{"compound": "adsorbed Al monomer on Cu(100) stretched biaxially by 3%", "method": "DFT-PBEsol", "remark": "the same calculation in r2SCAN+rVV10 missed its lab check on metal adatoms", "atomic adsorption energy with respect to the isolated atom (negative means binding) [eV]": -3.881}
{"compound": "single Co atom adsorbed on a pseudomorphic Rh bilayer on Ir(111)", "method": "r²SCAN+rVV10", "remark": "this method missed its lab check on metal adatoms; the program warned about an electronic state; the slab's magnetism may be an artefact; the added element's arrangement is assumed", "atomic adsorption energy with respect to the isolated atom (negative means binding) [eV]": -3.973}
{"compound": "a single Ru adatom on Ru(0001) with a quarter monolayer of I", "method": "DFT-PBEsol", "remark": "the same calculation in r2SCAN+rVV10 missed its lab check on metal adatoms; functionals disagree on its spin; the added element's arrangement is assumed", "atomic adsorption energy with respect to the isolated atom (negative means binding) [eV]": -5.897}
{"compound": "isolated Ir adatom on single-layer MoTe₂", "method": "rev-vdW-DF2", "remark": "the same calculation in r2SCAN+rVV10 missed its lab check on metal adatoms", "atomic adsorption energy with respect to the isolated atom (negative means binding) [eV]": -3.658}
{"compound": "H_1 on Al(100)", "method": "RPBE", "remark": "not checked against measurements", "atomic adsorption energy with respect to the isolated atom (negative means binding) [eV]": -2.143}
{"compound": "Mn_1 on Ag(100)", "method": "r²SCAN+rVV10", "remark": "this method missed its lab check on metal adatoms", "atomic adsorption energy with respect to the isolated atom (negative means binding) [eV]": -2.300}
{"compound": "single Cl adatom on the uncovered wurtzite ZnO(10-10) surface", "method": "DFT-PBEsol", "remark": "not checked against measurements", "atomic adsorption energy with respect to the isolated atom (negative means binding) [eV]": -2.136}